Simulation summary

HSE06 on r2SCAN+rVV10 geometries predicts that anatase-type TiO2 containing 1 oxygen vacancy and 1 Ti-site Be for every 16 formula units (most stable of the configurations tested, unstressed, P1 space group) (remark: not checked against measurements) has a computed band gap of 3.9 eV.

ωB97M-V/SMD//B3LYP-D4 predicts that aqueous-phase H3PO4 attack cleaving the B–O linkage of a B(OH)2-OSi(OH)3 cluster representing borosilicate glass (3 additional explicit H₂O, etchant at 1 mol L⁻¹, alternative pathway (associative) rather than the lowest found) (remark: this method missed its lab check) has a Gibbs energy barrier at 25 °C (largest rise from the reactants or any minimum reached first) of 52.5 kJ/mol.

r2SCAN+rVV10 gives MoCl5 adsorbed on a full inhibitor layer of HCOOH (bound by HCOOH + OH* → CHO2* + H2O; 4.1 per nm²) on amorphous SiO2 with 4.1 OH per 100 Å² of surface (supercell area of 1.45 nm²) (remark: not checked against measurements; one patch of a glass that a learned potential made; the slab has a lower form) a molecular adsorption energy (negative if bound) of -0.96 eV.

transition-state theory on r2SCAN+rVV10 predicts that bis(ethylbenzene)molybdenum adsorbed on a full inhibitor layer of trimethoxy(propyl)silane (bound by Si(nPr)(OMe)3 → SiC5H13O2* + CH3O*; 1.7 per nm²), less one molecule per cell, on bare TiN(100) slab (supercell area of 1.78 nm²) (remark: not checked against measurements; its electronic state is in doubt; with estimated vibrations) has a Arrhenius activation energy of molecular desorption (250 °C) of 0.87 eV, a log10 of the prefactor of molecular desorption in s⁻¹ (250 °C) of 18.4, a log10 of the rate constant of molecular desorption in s⁻¹ (150 °C) of 8.0, a log10 of the rate constant of molecular desorption in s⁻¹ (250 °C) of 10.0 and a log10 of the rate constant of molecular desorption in s⁻¹ (350 °C) of 11.4.

r2SCAN+rVV10 gives the band of the rock of CH3 bonded to N (mixed with the rock of CH3 bonded to C; twist of CH2 bonded to C and N; the highest in wavenumber of 3 such; one mode per cell) at the reacting site after the step Hf(NEtMe)4 → Hf(NEtMe)3* + NEtMe* on clean β-Si3N4(0001) surface (simulation cell of 1.5 nm²) (remark: the product may have lower forms) a share of the named motion in the band of 27 %.

r2SCAN gives Cu in Fm-3m (uniaxial tension along [111] superimposed on a constant hydrostatic pressure of 8 GPa, other stress components relaxed, stress and strain relative to the hydrostatic state) (remark: past the first instability in r2SCAN) a distance between the Cu-Cu neighbours that the load stretches most (at 27.5% tensile strain) of 2.939 Å and a distance between the Cu-Cu neighbours that the load stretches most (at 30% tensile strain) of 2.983 Å.

optB88-vdW//rev-vdW-DF2 gives H2* on CH2CHCHCH2-precovered Ru(0001), 2.0 CH2CHCHCH2 nm⁻² (A = 1.02 nm²) (remark: the same calculation in rev-vdW-DF2 missed its lab check on clean surfaces; an adsorbed state may be short-lived; it may split as it lands) a change in adsorption energy from the clean surface (positive if weaker) of 0.07 eV.

PBE0-D3(BJ) gives the gas-phase reaction MoCl5(C2H4) → MoCl5 + C2H4 a Mo-C distance to the leaving ligand in the reactant of 2.765 Å, a total Wiberg-Mayer bond order to the leaving ligand of 0.29, a Bader charge on the leaving ligand in the reactant of 0.12 e and an electronic dissociation energy to unrelaxed fragments of 71 kJ/mol.

r2SCAN predicts that a C_{i}-Ge_{Si} pair in c-Si (charge +1, Cs symmetry, local vibrational mode: the 2nd highest of 2) has an isotope shift of the harmonic wavenumber (¹³C in place of ¹²C at the defect's C) of -26.7 cm-1.

HISS predicts that a near-interface H_i at the GaN(0001)/Al2O3 interface (3.7 Å into amorphous Al2O3 from interface 1, Ga face (0001) of GaN against Al2O3, bonded to 1 O at charge +1 and to 2 Al at charge -1) (remark: one site in one model; its depth differs with its charge; the same calculation in HSE06 missed its lab check) has an effective correlation energy U (charge 0) of -3.90 eV.

harmonic transition-state theory on rev-vdW-DF2 predicts that the reaction SiFCH3* → CH3* + SiF* on Si-terminated MnP-type RhSi(011) (axes b < a < c) (remark: this method missed its lab check on barriers) has a log10 of the forward rate constant in s⁻¹ (200 °C) of 3.7, a log10 of the forward rate constant in s⁻¹ (300 °C) of 5.3, a log10 of the forward rate constant in s⁻¹ (400 °C) of 6.5 and a log10 of the backward rate constant in s⁻¹ (300 °C, per site at unit coverages) of 5.8.

r2SCAN+rVV10 predicts that a Mo atom (bonded to 6 C, and to Si of the surface) of intact adsorbed Mo(CO)6 on clean CoSi2(111) with the surface stacking sequence Si/Co/Si (θ = 0.91 nm⁻²) (remark: at best metastable, as a reacted form is lower) has a shortest bond length Mo-C of 2.00 Å, a longest bond length Mo-C of 2.22 Å, a bond length Mo-Si (to the surface) of 2.96 Å and a height above the adsorbate-free surface's top heavy atom of 2.8 Å.

PBEsol gives the rocksalt-ZrN(001)/fcc-Rh(111) interface (layers listed bottom to top, 3:5 commensurate supercell, up to 1.2% strain, close-packed directions misaligned by 14° between successive crystals) (remark: the same calculation in r2SCAN missed its lab check; an idealized interface) a work of adhesion (between the lower ZrN and the upper Rh) of 2.63 J/m².

ωB97M-V/C-PCM//B3LYP-D4 predicts that the aqueous cleavage of the Si-N bond of Si(OH)2-NH in the ring Si(OH)2NH(SiH2NH)3 (a cluster model of silicon nitride) by water (helped by H3PO4) (3 further explicit waters, etchant at 1 mol/L, associative path) (remark: this method missed its lab check) has a Gibbs energy of the product complex relative to the separated reactants (25 °C) of -6.5 kJ/mol.

detailed balance with unit sticking on RPBE//rev-vdW-DF2 gives AlH2(EtCp) adsorbed on Al-terminated RuAl(100) (remark: the same calculation in rev-vdW-DF2 missed its lab check on binding energies) a log10 of the desorption rate constant in s⁻¹ (200 °C) of 3.7, a log10 of the desorption rate constant in s⁻¹ (300 °C) of 6.3 and a log10 of the desorption rate constant in s⁻¹ (400 °C) of 8.1.

ωB97X-D3(BJ) gives the transition state of the gas-phase ligand exchange RuCp2 + AlCl3 → RuCpCl + AlCpCl2 (step 1 of 2 on the singlet surface) a Ru-C distance (bond that the reaction breaks) of 2.19 Å, a Ru-C Mayer bond order (bond that the reaction breaks) of 1.94, a Al-Cl distance (bond that the reaction breaks) of 2.16 Å, a Al-Cl Mayer bond order (bond that the reaction breaks) of 0.87, a Ru-Cl distance (bond that the reaction forms) of 2.87 Å and a Ru-Cl Mayer bond order (bond that the reaction forms) of 0.24.

ωB97M-V without VV10//ωB97X-D3(BJ) gives gaseous YCl3(AsH3) (name: (arsine)trichloroyttrium) a dipole moment of 3.49 D.

PBE0-D3(BJ)/SMD//B3LYP-D4 predicts that Si–N bond cleavage by H2O in the hydrogen-rich nitride or polysilazane cluster model SiH(NH2)2-NHSiH3 in aqueous solution (associative route in pure H₂O, 3 explicit waters in addition to the reactants) (remark: this method missed its lab check) has a Gibbs energy of the reactant complex relative to the separated reactants (25 °C) of 5.8 kJ/mol, a Gibbs energy of the first transition state relative to the separated reactants (Si-O forms, 25 °C) of 67.4 kJ/mol, a Gibbs energy of the first intermediate relative to the separated reactants (adduct, 25 °C) of -16.5 kJ/mol, a Gibbs energy of the second transition state relative to the separated reactants (H transfer, 25 °C) of 13.4 kJ/mol, a Gibbs energy of the second intermediate relative to the separated reactants (adduct, 25 °C) of 16.5 kJ/mol and a Gibbs energy of the third intermediate relative to the separated reactants (adduct, 25 °C) of 3.8 kJ/mol.

r2SCAN-D4//ωB97X-D3(BJ) gives the gas-phase dissociative ionization e⁻ + AlMe2I → AlMe2⁺ + I + 2 e⁻ (remark: not checked against measurements) a thermochemical threshold energy at 0 K of 9.96 eV.

r2SCAN-D4//ωB97X-D3(BJ) predicts that the gas-phase protolysis MnCp2 + N2H4 → Mn(NH2NH)Cp + CpH (remark: the same calculation in ωB97M-V missed its lab check on transition metals' reaction enthalpies; a ground state's spin is unsure) has a reaction enthalpy at 298 K of 72.8 kJ/mol.

r2SCAN+rVV10 predicts that a coherent epitaxial Os film on Pt(111) (3 atomic layers thick) (remark: the slab's magnetism may be an artefact) has a work function of 5.38 eV, a shortest distance from the first layer to substrate Pt of 2.73 Å, a Bader charge per atom of the first layer of 0.11 e, a magnitude of the top layer's Hirshfeld spin moment per atom of 0.00 μB and a top layer's d-band centre relative to the Fermi level of -1.62 eV.

r2SCAN predicts that a Ga atom (neighbours O at 1.80, 1.84 and 1.87 Å; nearest metal Ga at 2.94 Å; 1.86 Å from the defect) with the most spin in its sphere at an O vacancy (charge +1; the missing O was bonded to 1 In and 2 Ga; nearest metals Ga at 1.8 Å, Ga at 1.9 Å, In at 2.2 Å, Ga at 3.0 Å and Ga at 3.2 Å) in amorphous In-Ga-Zn oxide (In:Ga:Zn = 1:4:1) (remark: a learned potential made the glass; this form is never the stable one in HSE06) has a net s spin on the atom (in its PAW sphere) of 0.059 electrons, a net p spin on the atom (in its PAW sphere) of 0.086 electrons and a net d spin on the atom (in its PAW sphere) of 0.014 electrons.

transition-state theory on optB88-vdW//r2SCAN+rVV10 gives MoCl5 adsorbed on a full inhibitor layer of pentanenitrile (bound by BuCN → C5H8N* + ½ H2; 2.7 per nm²) on clean W(110) surface (1.48 nm² periodic slab, gas held at 10 Pa) (remark: not checked against measurements; with estimated vibrations) a log10 of the equilibrium fractional coverage by the intact molecule, ignoring reactions (400 °C) of -2.1.

B2GP-PLYP-D3(BJ)//ωB97X-D3(BJ) gives the gas-phase EI fragmentation of InH3(C2H4) giving [InH3]⁺ (a loose complex of fragments) + C2H4 + 2e⁻ (remark: not checked against measurements) a thermochemical threshold energy at 0 K of 9.83 eV.